Computed values

When ZnTaF6 [No. 149] is calculated with MACE-MPA-0 (machine-learned potential), the lowest optical phonon at the zone centre (negative if imaginary) is 90.57 cm⁻¹.

When HfAg5 [No. 123] is calculated with PBEsol, the lowest optical phonon at the zone centre (negative if imaginary) is 58.00 cm⁻¹.

When ordered Al0.25Ga0.75P [No. 156] (+3.6% shear strain between [0001] and [1-100]) is calculated with r2SCAN, the lowest optical phonon at the zone centre (negative if imaginary) is 66.61 cm⁻¹.

When ordered Hg0.25Zn0.75Se [No. 215] is calculated with PBEsol, the lowest optical phonon at the zone centre (negative if imaginary) is 37.01 cm⁻¹.

We ran PBEsol on Li3Tl [Fm-3m] (+1% biaxial strain in the (111) plane) and found that its lowest optical phonon at the zone centre (negative if imaginary) is 180.3 cm⁻¹.

When ordered PbS0.25Se0.5Te0.25 [No. 123] (+1% biaxial strain in the (001) plane, other dimensions held) is calculated with r2SCAN, the lowest optical phonon at the zone centre (negative if imaginary) is -79.96 cm⁻¹.

When In2Al2AsBi3 [R3m] is calculated with PET-MAD-S 1.6 (machine-learned potential) (remark: metallic, and in good metals electrons carry most of the heat; the lattice part leaves out scattering by electrons, so may be too high), the lowest optical phonon at the zone centre (negative if imaginary) is 27.13 cm⁻¹, the mean lattice thermal conductivity at 300 K is 7.433 W/(m K), the lattice thermal conductivity across the c axis at 300 K is 8.938 W/(m K), the lattice thermal conductivity along the c axis at 300 K is 4.423 W/(m K) and the mean lattice thermal conductivity at 300 K with a single isotope of each element is 7.435 W/(m K).

We ran r2SCAN on Ba2La2O5 [No. 12] and found that its lowest optical phonon at the zone centre (negative if imaginary) is 69.59 cm⁻¹.

When Cs2K2OCl2 [No. 139] is calculated with vdW-DF-C09, the lowest optical phonon at the zone centre (negative if imaginary) is 34.85 cm⁻¹.

We ran r²SCAN+D3(BJ) on ordered W0.5Mo0.5Se2 [No. 8] (at 6 GPa) and found that its lowest optical phonon at the zone centre (negative if imaginary) is 106.7 cm⁻¹.

When CaZr2Ir2 [No. 139] (-1.5% biaxial strain in the (001) plane) is calculated with r2SCAN, the lowest optical phonon at the zone centre (negative if imaginary) is 99.63 cm⁻¹.

We ran r2SCAN on CoSi [No. 71] (+1.12% shear strain between [010] and [001]) and found that its lowest optical phonon at the zone centre (negative if imaginary) is 184.8 cm⁻¹.

When LaMn2Ga2 [No. 139] is calculated with r2SCAN (remark: not the ground state), the lowest optical phonon at the zone centre (negative if imaginary) is 109.4 cm⁻¹.

When RbScO2 [P63/mmc] is calculated with BEEF-vdW, the lowest optical phonon at the zone centre (negative if imaginary) is 65.62 cm⁻¹.

We ran PBEsol on ZrRuIrSi2 [No. 119] and found that its lowest optical phonon at the zone centre (negative if imaginary) is 99.55 cm⁻¹, its resistivity from phonons at 300 K (in the basal plane) is 31.00 μΩ cm, its resistivity from phonons at 300 K (along c) is 14.77 μΩ cm, its electron-phonon coupling constant λ is 0.403 and its electrons' mean free path at 300 K is 6.251 nm.

We ran N12 on trirutile-type MgBi2O6 (+2% uniaxial strain along [001]) and found that its lowest optical phonon at the zone centre (negative if imaginary) is 53.52 cm⁻¹.

We ran HISS on BaCuPF [No. 129] (on the lattice of BaMnPF) and found that its lowest optical phonon at the zone centre (negative if imaginary) is 42.81 cm⁻¹.

When W3Rh5 [No. 38] (at 1.5 GPa) is calculated with r2SCAN, the lowest optical phonon at the zone centre (negative if imaginary) is 97.16 cm⁻¹.

We ran PBEsol on Be2SSe [P-4m2] and found that its lowest optical phonon at the zone centre (negative if imaginary) is 179.4 cm⁻¹, its mean lattice thermal conductivity at 300 K is 86.44 W/(m K), its lattice thermal conductivity across the c axis at 300 K is 95.56 W/(m K), its lattice thermal conductivity along the c axis at 300 K is 68.20 W/(m K) and its mean lattice thermal conductivity at 300 K with a single isotope of each element is 118.5 W/(m K).

We ran HSE06 on YPdP [No. 194] (+3% biaxial strain in the (0001) plane, other dimensions held) and found that its lowest optical phonon at the zone centre (negative if imaginary) is -26.58 cm⁻¹.

We ran rVV10 on SnZr3STe7 [No. 156] (-2.4% biaxial strain in the (0001) plane) and found that its lowest optical phonon at the zone centre (negative if imaginary) is 12.74 cm⁻¹.

When CdBi2Te2Se2 [No. 5] is calculated with HSE06, the lowest optical phonon at the zone centre (negative if imaginary) is 33.02 cm⁻¹.

When NaSrInF6 [No. 149] is calculated with optB88-vdW, the lowest optical phonon at the zone centre (negative if imaginary) is 54.98 cm⁻¹.

When SrRhZn [Imma] is calculated with PBEsol, the lowest optical phonon at the zone centre (negative if imaginary) is 82.06 cm⁻¹, the electron-phonon coupling constant λ is 0.325 and the electrons' mean free path at 300 K is 6.114 nm.